First-principles data

Compound & Symmetry & System & Functional & Remark & Result \\
\hline
WCo2Al & P4/mmm, No. 123 & (1 1 0) face, film thickness 7.6 Å & SOGGA & doubtful: it includes the strain energy of another functional's geometry & surface energy per unit area 3.23 J m⁻² \\
HgPtCl6 & C2/m, No. 12 & - & SCAN+rVV10 & - & volume per atom 24.2 Å³/atom \\
Sr2CaMg3 & - & thin (110)-oriented layer, ~9 Å thick, indexed on the ordered crystal's axes, outermost Ca replaced by Y & EV93 & - & work function φ 2.80 eV \\
Pb6SeS3Te2 & C2, No. 5 & - & PET-OMAD-S (machine-learned potential) & - & Γ-point frequency of the computational cell's topmost phonon branch 181.3 cm-1; mixing energy relative to Pb3S2Te and Pb3Se2Te in the Immm structure 0.879 meV/atom \\
Zn2HfO4 & Imma, No. 74 & neutral V_Hf, 28-atom supercell, elemental reference states & MACE-MPA-0 (machine-learned potential) & - & energy of formation 14.64 eV \\
BaSrCaFeO6 & F-43m, No. 216 & K_Ca, site fraction 1/4 & DFT-r2SCAN & doubtful & substitution energy 5.25 eV \\
CoPtNiSi3 & R3m, No. 160 & (11-20) face, film thickness 7.4 Å & DFT-HSE06 & doubtful: it includes the strain energy of another functional's geometry & surface energy per unit area 1.62 J m⁻² \\
Ir2CoPt & R3m, No. 160 & neutral V_Ir (next to 9 Ir and 3 Pt), 36-atom supercell & DFT-r2SCAN & - & average DOS within approximately ±0.4 eV of the Fermi level 1.077 states/eV per atom; spin polarization around the Fermi energy -17.14 %; total magnetic moment per cell 19.72 μ_B; maximum local spin moment 2.093 μ_B \\
VB (vanadium monoboride) & Pnma, No. 62 & neutral Vac_B, 32-atom host supercell, V-rich regime & DFT-HSE06 & doubtful: it includes the strain energy of another functional's geometry & energy of formation 1.74 eV \\
BaIrRhP2 & I-4m2, No. 119 & (1 0 0) face, film thickness 3.9 Å & DFT-HSE06 & - & average DOS within approximately ±0.2 eV of the Fermi level 0.897 states/eV per atom \\
Sc3As2S & Immm, No. 71 & - & PET-MAD-S 1.6 (machine-learned potential) & - & VRH shear modulus G 58.70 GPa; E_VRH 143.3 GPa; VRH Poisson's ratio 0.220; longitudinal sound velocity vl (polycrystalline) 6.051 km s⁻¹; S-wave velocity of the polycrystalline material 3.624 km s⁻¹; Debye temperature (elastic) 442.7 K \\
Ca2Cu3O5 & Cmmm, No. 65 & - & DFT-r2SCAN & - & average DOS within approximately ±0.4 eV of the Fermi level 0.253 states/eV per atom \\
ReGaSi & P4/nmm, No. 129 & (1 1 0) face, film thickness 6.7 Å & PET-OMat-S (machine-learned potential) & - & surface energy per unit area 1.75 J m⁻² \\
Ba5CrN5 & C2/m & - & DFT-PBEsol & - & calculated widest DOS gap near the Fermi level EF 0.436 eV; calculated energy of the lowest unoccupied state relative to the highest occupied state 0.080 eV \\
Hf3Zr2CN4 & I4/mmm, No. 139 & (1 1 0) face, film thickness 6.8 Å & DFT-HSE06 & doubtful & average DOS within approximately ±0.2 eV of the Fermi level 0.193 states/eV per atom \\
Ag2GeTe3 & Cm, No. 8 & neutral Te_Ge, 30-atom supercell & DFT (LDA) & - & average DOS within approximately ±0.4 eV of the Fermi level 0.234 states/eV per atom \\
AgCu3 & Imma & (001) surface, 14.7 Å film & DFT-r2SCAN & doubtful & average DOS within approximately ±0.2 eV of the Fermi level 0.286 states/eV per atom \\
SrRuCoO6 & P312, No. 149 & - & DFT-r2SCAN & - & calculated energy of the lowest unoccupied state relative to the highest occupied state 0.000 eV \\
Cu3Au-type CrPt3 & - & Sn_Pt, site fraction 1/24 & DFT-r2SCAN & doubtful & total magnetic moment per cell 24.9 μ_B \\
Y5ScCu4 & P4/mmm & neutral Cu vacancy (site 1 of 2), 40-atom cell, from the pure elements & r2SCAN+SOC & doubtful: it includes the strain energy of another functional's geometry & energy of formation 1.09 eV \\
chalcopyrite zinc germanium phosphide & I-42d, No. 122 & Si_Zn, site fraction 1/8 & PET-OMat-S (machine-learned potential) & - & substitution energy 1.44 eV \\
Ti5Ga11 & P4mm, No. 99 & - & rMS-RPBEl & - & average DOS within approximately ±0.4 eV of the Fermi level 0.382 states/eV per atom \\
Sc4GaC2Sb & P-6m2 & neutral C vacancy, 32-atom cell, from the pure elements & DFT-PBEsol & - & energy of formation 1.53 eV \\
Hg2Zn2STe3 & Cm, No. 8 & (0 1 0) face, film thickness 6.5 Å & r2SCAN+D4 & - & surface energy per unit area 0.28 J m⁻² \\